Computed values

Formula, Space group, Functional, Remark, Formation energy [eV per atom]
MgZnSc4O8, F-43m, SevenNet-0+D3(BJ) (machine-learned potential), -, -3.20
Dy2Co7In16, Cmmm, DFT-PBE, -, -0.05
RbNa3O2, P6/mmm, r²SCAN+D3(BJ), doubtful: it includes the strain energy of another functional's geometry, -1.12
PbZnTe2, P-4m2, DFT-PBEsol, -, -0.18